Computed values

transition-state theory on r²SCAN+rVV10 predicts that a single Mg adatom on bare α-quartz SiO2(0001), closed by siloxane bridges (remark: this method missed its lab check on barriers; the prefactor is assumed, and may be tenfold off; only a scale, as the barrier is under 3 kT) has a hopping rate per path in the easiest direction at 25 °C of 3.7e+12 s⁻¹, a hopping rate per path in the easiest direction at 100 °C of 5.2e+12 s⁻¹, a hopping rate per path in the easiest direction at 250 °C of 8.2e+12 s⁻¹ and a hopping rate per path in the easiest direction at 400 °C of 1.1e+13 s⁻¹.
HISS gives substitutional C on the N site in wurtzite AlN (net spin 0 μB at charge +3 and 1 μB at charge +2) (remark: one charge is never the lowest (negative U); the spin is unsure) a mass-weighted atomic displacement between the relaxed +3 and +2 charge states of 2.47 amu^½ Å and a maximum atomic displacement between charge states +3 and +2 of 0.36 angstrom.
BEEF-vdW on rescaled rev-vdW-DF2 geometries predicts that C diffusion toward the bulk at the Nb(110) surface (1.6 C atoms/nm², from its most stable site on the surface to that up to 2.15 Å deep) has an effective barrier for the overall process, ZPE not included of 1.12 eV.
r2SCAN gives Cl substituting for O in a stack of amorphous Al2O3 sandwiched between W(110) electrodes, with 6.2 nm⁻² of excess O (1.8 Å from the electrode's outer plane at interface 1, at a site bonded to 1 Al + 3 W, 8.8×10¹³ per cm²) (remark: one site in one model; the defect moves or rebonds away from this site; unstable Bader basins) a number of electrons transferred from the defect to the electrode (Bader) of 0.66 and a chlorine Bader charge of -0.72 e.